formula  space group  system  method  remark  result
α-Ga2O3 (R-3c) with In on 6.25% of the Ga sites (2.6×10²¹ cm⁻³)  -  periodic array of neutral dopants, at the undoped r2SCAN lattice, site symmetry 3  DFT-r2SCAN  not checked against measurements  average first-shell distance around indium 2.121 Å; min. NN distance of In 2.046 Å; maximum In–ligand bond length 2.197 Å; off-centre displacement of indium 0.08 Å; mean radius R_1 of the replaced atom's first coordination shell in the dopant-free host 1.999 Å
a-GaZnO (Ga:Zn = 1:1)  -  Zn atom (neighbours O at 1.95, 1.99, 2.11 and 2.26 Å; nearest metal Ga at 3.04 Å; 3.37 Å from the defect) at an O vacancy (charge +2; the missing O was bonded to 2 Ga and 2 Zn; nearest metals Ga at 1.8 Å, Ga at 2.0 Å, Zn at 2.1 Å, Zn at 2.6 Å and Zn at 3.4 Å)  LAK on r2SCAN geometries  such values missed their lab check; a learned potential made the glass; the sign means little, as η is near 1  C_Q(⁶⁷Zn) -29.5 MHz; quadrupole asymmetry parameter η 0.97
B4 zinc oxide  -  S-S pair (S_O–S_O), energetically preferred configuration in each charge state  DFT-HSE06  not checked against measurements  relaxation volume for q = +2, E_F at the VBM 29.5 Å³; relaxation volume for q = +2, E_F at the CBM 34.7 Å³; strain derivative of the defect formation energy, dE_f/dε, for biaxial tension in the (001) plane, q = +2, E_F at the VBM -221 meV/%; strain derivative of the defect formation energy for uniaxial stress along [100] (tensile strain positive), charge state +2, E_F at the VBM, minimum over defect orientations -101 meV/%; max. dE_f/dε over orientations (uniaxial stress ∥ [100], tensile ε > 0, q = +2, E_F = E_VBM) 16 meV/%
hafnium (Hf)  P6_3/mmc  nitrogen interstitial at the I_2 intrinsic stacking fault on the (0001) plane  DFT-r2SCAN  not checked against measurements  segregation energy at the lowest-energy site in the fault (negative = bound) -0.005 eV
CH3O adsorbed on C6H6-precovered Mo(321) with 1.2 C6H6 per nm²  -  supercell area of 1.67 nm²  r2SCAN+rVV10//rev-vdW-DF2  the same calculation in rev-vdW-DF2 missed its lab check on clean surfaces; the clean surface's cell may differ in width  adsorption energy relative to that on the clean surface (positive = destabilized) 0.01 eV
H transfer from adsorbed N2H4 to the surface, leaving adsorbed NH2NH, on Ru(0001) already bearing 1.9 MeCp ligands per square nanometer  -  supercell area of 1.59 nm²  rev-vdW-DF2  this method missed its lab check on clean surfaces' barriers  activation barrier relative to the adsorbed reactant 0.65 eV; activation energy of the reverse reaction from the separately adsorbed products 1.65 eV
H-covered Ge(100)-p(2×1) with all dimers doubly occupied (one H per dimer Ge)  -  reacted O3 (turned into HO3 (with H from the slab, on Ge)), coverage 0.78 × 10¹⁴ cm⁻²  r2SCAN on r2SCAN+rVV10 geometries  other products may be lower  vacuum-level shift upon adsorption (vs. the adsorbate-free surface) 0.55 eV
hydroxylated (101) surface of α-cristobalite SiO2, 4.9 OH nm⁻², all single silanols  -  reaction O-Si(OEt)3* + H2O + H2O → O-Si(OH)(OEt)2* + EtOH + H2O (co-reactant's ligand exchange; following O-H* + Si(OEt)4 → O-Si(OEt)3* + EtOH; the grafted Si is bonded to one O of the surface), 1.63 nm² supercell  HSE06-D3(BJ)//r2SCAN+rVV10  not checked against measurements  E_ads of both co-adsorbed molecules before reaction (negative if bound) -1.19 eV; net reaction energy including product desorption, from separated reactants to separated products 0.23 eV; reaction energy ΔE, separated reactants → separated products, at the most favorable site found 0.12 eV; reaction energy from separated reactants to adsorbed products, before desorption -0.35 eV; total E_des of the two product gases 0.57 eV
cubic diamond (carbon)  -  Si-B pair (Si_C–B_C), in the q = +1 charge state  DFT-r2SCAN  such values missed their lab check; one k-point can split like atoms by about 0.3 eV  initial-state contribution to the C 1s XPS binding-energy shift from the pristine crystal, averaged over 3 atoms 1.8 Å from the defect centre 0.64 eV; initial-state contribution to the C 1s XPS binding-energy shift from the pristine crystal, averaged over 3 atoms 2.2 Å from the defect centre -0.24 eV; initial-state contribution to the C 1s XPS binding-energy shift from the pristine crystal, averaged over 2 atoms 2.8 Å from the defect centre 0.73 eV; initial-state contribution to the C 1s XPS binding-energy shift from the pristine crystal, averaged over 3 atoms 3.0 Å from the defect centre 1.35 eV; initial-state contribution to the C 1s XPS binding-energy shift from the pristine crystal, averaged over 6 atoms 3.4 Å from the defect centre 0.89 eV
hydroxylated Al2O3(0001) of the α phase, with 15.3 bridging OH groups per nm²  -  reaction O-H* + Mg(EtCp)2 → O-Mg(EtCp)* + EtCpH (first ligand exchange), cell area 1.37 nm²  transition-state theory on r2SCAN+rVV10  this method missed its lab check on barriers  log_10 k(100 °C) for barrier crossing by the adsorbed reactant (k in s⁻¹) 2.1; log_10 k(200 °C) for barrier crossing by the adsorbed reactant (k in s⁻¹) 4.4; log_10 k(300 °C) for barrier crossing by the adsorbed reactant (k in s⁻¹) 5.9; log_10 k(400 °C) for barrier crossing by the adsorbed reactant (k in s⁻¹) 7.0
Al3Sc  Pm-3m  free-standing 0.71 nm thick (111) film, 3 atomic layers, with 3.5 F atoms/nm² adsorbed in an ordered layer on the top face, 300 K, current along [1-21]  RPBE on rescaled r2SCAN geometries  not checked against measurements; for the clean film: very sensitive to the Fermi level  fraction of the adsorbate-free film's ballistic conductance along the same lattice direction 0.962
a-InGaO (In:Ga = 1:5)  -  Ga atom (bonded to 4 O; 3.41 Å from the defect) at an O vacancy holding one H (charge +1; as H on metal; the missing O was bonded to 3 Ga; nearest metals Ga at 1.7 Å, Ga at 2.1 Å, Ga at 2.2 Å, Ga at 3.4 Å and Ga at 3.6 Å)  LAK on r2SCAN geometries  such values missed their lab check; a learned potential made the glass; the structure isn't a minimum in HSE06  ⁷¹Ga C_Q 21.2 MHz
amorphous indium gallium zinc oxide with an atomic ratio of In:Ga:Zn = 5:1:3  -  Zn atom (bonded to 4 O; 3.58 Å from the defect) at an O vacancy holding one H (charge -1; as H on metal; the missing O was bonded to 2 In, 1 Ga and 1 Zn; nearest metals Ga at 1.8 Å, In at 2.1 Å, In at 2.2 Å, Zn at 2.2 Å and In at 3.5 Å)  LAK on r2SCAN geometries  such values missed their lab check; a learned potential made the glass; it may ionize in a larger cell; metals trap two of the electrons, and in HSE06 such forms are almost never as stable as charge +1; the sign means little, as η is near 1  C_Q(⁶⁷Zn) -23.4 MHz
zinc-blende GaSb  F-43m  Cr on Ga's site, net spin 3 μB at charge 0 and 4 μB at charge -1  DFT-HSE06  may be a broken-symmetry spin state; from an extrapolated curve; such barriers missed their lab check, and real ones can be far lower  classical barrier for electron capture at charge state 0 (configuration-coordinate diagram) 0.66 eV; classical h⁺ capture barrier (CCD curve crossing, q_initial = -1) 0.08 eV
diamond cubic Si  Fd-3m  Er on Si's site, charge +1, Er relaxed off the site  r2SCAN + T-matrix  not checked against measurements; rough, as its electronic state depends on the k-points; sensitive to a small gap between the defect's levels  frequency of the lowest phonon-scattering resonance, sharp or broad, determined from scattering phase shifts 1.3 THz
Al(CH3CH(CH2)CH3)(hfac) adsorbed on Al/Cu-terminated θ-CuAl2(101)  -  hfac: hexafluoroacetylacetonate  rev-vdW-DF2  -  adsorbate net charge from Bader charge analysis -1.17 e; ΔΦ upon adsorption (1 adsorbate per 1.88 nm²) 0.06 eV; highest-frequency harmonic mode of the adsorbate 3099 cm⁻¹
bare GaAs(110) surface  -  surface As atom (bonded to H and 3 Ga; 0.4 Å below the adsorbate-free surface's top heavy atom) beside the adsorbed product of the step H2 → H* + H* (H2 dissociates at a bond to H), coverage 0.74 × 10¹⁴ cm⁻²  HSE06 ΔSCF on r2SCAN+rVV10 geometries  its lab check passed, but had no case like this; the product may have lower forms  arsenic 3d5/2 core-electron binding energy shift (ΔCEBE) from the same level in the substrate 0.68 eV
CH3 adsorbed on Si-terminated NiSi2(111) precovered with 5.2 CH3 per nm²  -  supercell area of 1.15 nm²  rev-vdW-DF2  -  adsorbate net charge from Bader charge analysis -0.63 e; adsorption-induced work function change -0.11 eV; highest-frequency harmonic mode of the adsorbate 3031 cm⁻¹
periclase (magnesium oxide)  -  Mg-site Re, N↑ − N↓ equivalent to 2 μB at q = +1 and 1 μB at q = 0  DD-r2SCAN  such values missed their lab check  vertical luminescence energy for conduction-band electron capture, initial defect charge +1 1.57 eV; vertical absorption energy for exciting an electron from the defect at charge 0 to the conduction band 4.13 eV; vertical luminescence energy for valence-band hole capture, initial defect charge 0 4.49 eV; vertical optical ionization energy, hole to the valence band, initial charge state +1 7.05 eV
adsorbate-free Ni(111)  -  etch step CH3Cl(g) → CH3 (on 3 Ni) + Cl (on 3 Ni) (CH3Cl breaking its C-Cl bond), 0.83 nm² supercell  transition-state theory on rev-vdW-DF2//r2SCAN+rVV10  not checked against measurements  log10 r (r in s⁻¹ per free site) from the gas phase at 1 Torr, 25 °C 2.4; log10 r (r in s⁻¹ per free site) from the gas phase at 1 Torr, 250 °C 2.7; log10 r (r in s⁻¹ per free site) from the gas phase at 1 Torr, 600 °C 3.1; base-10 logarithm of the forward rate constant in s⁻¹ at 25 °C, with the adsorbed state as the initial state 5.6; base-10 logarithm of the forward rate constant in s⁻¹ at 250 °C, with the adsorbed state as the initial state 8.8; base-10 logarithm of the forward rate constant in s⁻¹ at 600 °C, with the adsorbed state as the initial state 10.7
Al3Ni2  P-3m1  vacancy-assisted Fe migration, on the Ni sublattice, in a pair with one Ni vacancy  RPBE on r2SCAN geometries  -  m_Fe, lowest-energy state 0.58 μB
interstitial H near the interface of HfO2 on Ge(001)  -  3.9 Å into the Ge from interface 1, the upper (001) face of Ge against HfO2, bonded to 1 Ge at charge +1, bonded to 1 Ge at charge -1  DFT-HSE06  one site in one model; one charge is only metastable; includes a wider rearrangement of the stack; not converged with the cell's size; its depth differs with its charge; this method missed its lab check  (+1/-1) charge transition level above the a-HfO2 VBM 3.46 eV; E_CBM(a-HfO2) − ε(+1/-1) 2.10 eV
one Sc atom on substrate-free monolayer 1H-MoTe2 with an isolated O_Te point defect in the top Te sublayer  -  -  rev-vdW-DF2 on r2SCAN+rVV10 geometries  not checked against measurements; the highest hop lies on one face, not in the crossing; at its deepest site the atom has taken the place of one Mo, which it pushed off  barrier to cross the sheet from its most stable binding site 3.10 eV
(0001) surface of AlN with three fluorine atoms for every four outermost aluminum atoms  -  O atom (bonded to C, and to Al of the surface) of intact adsorbed acetic acid, coverage 1.00 × 10¹⁴ cm⁻²  r2SCAN+rVV10  the slab has an unscreened polarization field; a bond of the surface opens  internuclear distance of the oxygen-carbon bond 1.23 Å; distance from adsorbate O to the bonded surface Al atom 1.87 Å; height along the surface normal, measured from the adsorbate-free slab's topmost heavy atom 0.0 Å